First-principles data

TASK on r2SCAN geometries gives Si3Ge (P-4m2) with V on 2.08% of the Si sites (7.5×10²⁰ cm⁻³) (ordered alloy, periodic array of neutral dopants, site beside 2 Si and 2 Ge, at the undoped r2SCAN lattice, site symmetry mm2, no spin-orbit coupling) (remark: not checked against measurements; another form is close in energy, and other methods may prefer it) a centroid of the majority-spin V d resonance in the conduction band, measured from the valence band maximum of 1.27 eV, an E_d,min − E_V for the majority-spin V d level in the conduction band of 1.03 eV, an upper band edge of the majority-channel V d states in the conduction band relative to the VBM of 1.71 eV, a majority-channel occupation of the conduction-band V d level of 0.0 % and a V-projected weight of the spin-majority V d states in the conduction band of 50 %.